Calculated properties

Task: estimate the RPBE//r2SCAN+rVV10 result for the etch step (*NH)(*O)2SiF + HF(g) + H2O(g) → (*NH)(*O)SiF2 + *OH + H2O(g) (HF breaking the Si-O back bond, with H2O as the proton's relay; NH in place of one of the site's O neighbours) on hydroxylated (101) face of α-cristobalite (SiO₂) bearing 4.9 Q³ silanols per nm² (simulation cell of 1.63 nm²) (remark: not checked against measurements).
Answer: simultaneous adsorption energy of both reactant molecules (below zero when bound) -0.71 eV, E(separated products) − E(separated reactants) 0.48 eV, reaction energy from separated reactants to separated products at the most favorable site found -0.05 eV and reaction energy from separated reactants to adsorbed products 0.13 eV